harmonic transition-state theory on RPBE//rev-vdW-DF2 gives SiI3OCH3* → SiI2OCH3* + I* on O-precovered, Si-terminated NbSi2(10-12) (11.7 O/nm²) (1.53 nm² cell) (remark: the layer has a lower arrangement that the search missed; the surface itself rearranges; the layer rearranges into a higher form than its reference, and a lower one may exist; may include a further rebuilding of the surface; any barrier to entering the layer is left out) a log10(sr) at 300 °C, with sr the reactive sticking coefficient without blocking by the layer of -17.2. harmonic transition-state theory on RPBE//rev-vdW-DF2 predicts that the decomposition of SiHCl3* to SiCl3* + H* over silicon-terminated tetragonal WSi2(112) with preadsorbed fluorine (14.5 atoms/nm²) (1.24 nm² cell) (remark: the layer has a lower arrangement that the search missed; the surface itself rearranges; counts from the reactant's rearranged layer; may include a further rebuilding of the surface; the barrier may be too low, as DFT didn't follow the whole path; may be too fast, as any rise to the separated fragments isn't counted) has a log10(sr) at 300 °C, with sr the reactive sticking coefficient without blocking by the layer of -23.3. harmonic transition-state theory on rev-vdW-DF2 gives the reaction Rh(acac)(cod)* → Rh(CH3C(O)CHC(CH2)O)(cod)* + H* on Rh(211) precovered with 7.9 NH per nm² (1.78 nm² cell, acac: acetylacetonate, cod: 1,5-cyclooctadiene) (remark: this method missed its lab check on clean surfaces' barriers; any barrier to entering the layer is left out; may be too fast, as any rise to the separated fragments isn't counted) a log10(sr) at 300 °C, with sr the reactive sticking coefficient without blocking by the layer of -4.4. harmonic transition-state theory on rev-vdW-DF2 predicts that the reaction SiH2Cl2* → SiH2Cl* + Cl* on Si-terminated C54-TiSi2(111) precovered with 15.4 F per nm² (1.36 nm² cell) (remark: this method missed its lab check on clean surfaces' barriers; the layer has a lower arrangement that the search missed; the surface itself rearranges; counts from the reactant's rearranged layer; may include a further rebuilding of the surface) has a log10(sr) at 300 °C, with sr the reactive sticking coefficient without blocking by the layer of -15.7. harmonic transition-state theory on r2SCAN+rVV10//rev-vdW-DF2 predicts that the reaction Ni(iPr-amd)2* → Ni(iPr-amd)* + iPr-amd* on Al/Ni-terminated NiAl(110) precovered with 21.9 Ni per nm² (1.64 nm² cell, iPr-amd: N,N'-diisopropylacetamidinate) (remark: the same calculation in rev-vdW-DF2 missed its lab check on clean surfaces' barriers; the barrier may be far too high, as the path may not begin at the reactant's lowest pose; the surface itself rearranges; may include the slab's own magnetism; the program warned about an electronic state; may be too fast, as any rise to the separated fragments isn't counted) has a log10 of the reactive sticking coefficient at 300 °C of 0.0. harmonic transition-state theory on optB88-vdW//rev-vdW-DF2 predicts that the reaction SiH3Cl* → SiH3* + Cl* on Ni-terminated δ-Ni2Si(100) (axes b < a < c) precovered with 5.7 CO per nm² (1.05 nm² cell) (remark: the same calculation in rev-vdW-DF2 missed its lab check on clean surfaces' barriers; the barrier may be too high, as the path starts above the reactants' lowest state; the layer rearranges into a higher form than its reference, and a lower one may exist; no saddle was found on the path) has a log10(sr) at 300 °C, with sr the reactive sticking coefficient without blocking by the layer of -0.2. harmonic transition-state theory on optB88-vdW//rev-vdW-DF2 gives the reaction Al(N(CH3)2)2(EtCp)* → Al(N(CH3)2)(EtCp)* + N(CH3)2* on Al/Ru-terminated RuAl(110) (remark: the same calculation in rev-vdW-DF2 missed its lab check on barriers) a log10 of the reactive sticking coefficient at 300 °C of 0.0. harmonic transition-state theory on rev-vdW-DF2 gives the reaction (CH3)2NNH2* → N(CH3)2* + NH2* on Ir(111) precovered with 1.9 hfac per nm² (1.61 nm² cell, hfac: hexafluoroacetylacetonate) (remark: this method missed its lab check on clean surfaces' barriers; any barrier to entering the layer is left out; may be too fast, as any rise to the separated fragments isn't counted) a log10(sr) at 300 °C, with sr the reactive sticking coefficient without blocking by the layer of 0.0. harmonic transition-state theory on r2SCAN+rVV10//rev-vdW-DF2 gives (CH3)3CNH2* → CH3C(CH2)(CH3)NH2* + H* on Ru(0001) precovered with 9.8 O/nm² (1.02 nm² cell) (remark: the same calculation in rev-vdW-DF2 missed its lab check on clean surfaces' barriers; any barrier to entering the layer is left out; may be too fast, as any rise to the separated fragments isn't counted) a log10(sr) at 300 °C, with sr the reactive sticking coefficient without blocking by the layer of 0.0. harmonic transition-state theory on RPBE//rev-vdW-DF2 gives the reaction CH3CH(CH3)OH* → CH3C(CH3)OH* + H* on Mo(110) precovered with 10.7 F per nm² (1.12 nm² cell) (remark: the layer has a lower arrangement that the search missed; the barrier may be too high, as the path starts above the reactants' lowest state; the barrier may be too low, as DFT didn't follow the whole path; any barrier to entering the layer is left out; may be too fast, as any rise to the separated fragments isn't counted) a log10(sr) at 300 °C, with sr the reactive sticking coefficient without blocking by the layer of -13.4. harmonic transition-state theory on rev-vdW-DF2 predicts that the reaction Sc(N(CH3)2)3* → Sc(CH3NCH2)(N(CH3)2)2* + H* on Al/Sc-terminated Al3Sc(111) precovered with 15.3 Al per nm² (2.03 nm² cell) (remark: this method missed its lab check on clean surfaces' barriers; the barrier may be far too high, as the path may not begin at the reactant's lowest pose; the surface itself rearranges; only an estimate, as no saddle converged; may be too fast, as any rise to the separated fragments isn't counted) has a log10 of the reactive sticking coefficient at 300 °C of 0.0. harmonic transition-state theory on RPBE//rev-vdW-DF2 predicts that the reaction Al(CH3)2Cl* → Al(CH3)2* + Cl* on Al/Ir-terminated IrAl(110) precovered with 2.9 PF3 per nm² (1.02 nm² cell) (remark: no saddle was found on the path; may be too fast, as any rise to the separated fragments isn't counted) has a log10(sr) at 300 °C, with sr the reactive sticking coefficient without blocking by the layer of -8.7. harmonic transition-state theory on rev-vdW-DF2 gives the reaction SiH4* → SiH3* + H* on Si-terminated tetragonal MoSi2(112) precovered with 8.1 Cl per nm² (1.24 nm² cell) (remark: this method missed its lab check on clean surfaces' barriers; the layer has a lower arrangement that the search missed; the surface itself rearranges; the layer rearranges into a higher form than its reference, and a lower one may exist; may include a further rebuilding of the surface; a lower path, on which other bonds change too, may exist) a log10(sr) at 300 °C, with sr the reactive sticking coefficient without blocking by the layer of -12.1. harmonic transition-state theory on rev-vdW-DF2 predicts that TaBr5* scission to TaBr4* + Br* on Al-terminated Al3Ta (110) precovered by 7.2 Br nm⁻² (1.4 nm² cell) (remark: this method missed its lab check on clean surfaces' barriers; the layer has a lower arrangement that the search missed; the surface itself rearranges; the layer rearranges into a higher form than its reference, and a lower one may exist; may include a further rebuilding of the surface; only an estimate, as no saddle converged; may be too fast, as any rise to the separated fragments isn't counted) has a log10(sr) at 300 °C, with sr the reactive sticking coefficient without blocking by the layer of -9.2. harmonic transition-state theory on RPBE//rev-vdW-DF2 predicts that the reaction Si3H8* → SiH3SiHSiH3* + H* on Si-terminated Mo3Si(110) precovered with 3.7 PF3 per nm² (1.35 nm² cell) (remark: the barrier may be too high, as the path starts above the reactants' lowest state; the layer rearranges into a higher form than its reference, and a lower one may exist) has a log10(sr) at 300 °C, with sr the reactive sticking coefficient without blocking by the layer of -19.4. harmonic transition-state theory on rev-vdW-DF2 gives SiH2Cl2* → SiH2Cl* + Cl* on Si-terminated RhSi(011) (MnP type, b < a < c) with 10.1 F nm⁻² preadsorbed (1.58 nm² cell) (remark: this method missed its lab check on clean surfaces' barriers; the layer has a lower arrangement that the search missed; the surface itself rearranges; counts from the reactant's rearranged layer; the top may be too high, as its layer is in a higher form than the reactant's; may include a further rebuilding of the surface; any barrier to entering the layer is left out; only an estimate, as no saddle converged) a log10(sr) at 300 °C, with sr the reactive sticking coefficient without blocking by the layer of -3.7.